First-principles data

r²SCAN ΔSCF on r²SCAN+rVV10 geometries run on bare Pt(111), surface Pt atom (bonded to H and 9 Pt; level with the adsorbate-free surface's top heavy atom; one of 6 alike) beside reacted GeH4 (split into GeH (on Pt) and 3 × H (on Pt)), coverage 0.94 per nm² (remark: its lab check passed, but had no case like this; other products may be lower) finished: Pt 4f7/2 binding energy (referenced to the Fermi level, calibrated to one measured line) = 70.92 eV, XPS chemical shift of Pt 4f7/2 from the substrate component = -0.14 eV, initial-state component of the Pt 4f7/2 binding energy shift with respect to the substrate line = -0.34 eV, screening component of the substrate-referenced platinum 4f7/2 binding-energy shift = 0.20 eV